Calculated properties

Compound & Case & Functional & Proportion of O 2p character in the vertically ionised molecular orbital [%] & Proportion of H 1s character in the vertically ionised molecular orbital [%] & Proportion of C 2p character in the vertically ionised molecular orbital [%] & Proportion of F 2p character in the vertically ionised molecular orbital [%] & Root-mean-square radius of the orbital emptied on vertical ionisation [angstrom] \\
\hline
gaseous GaF3(OMe2) & name: (dimethyl ether)trifluorogallium & ωB97M-V//ωB97X-D3(BJ) & 59 & 20 & 11 & 7 & 1.6 \\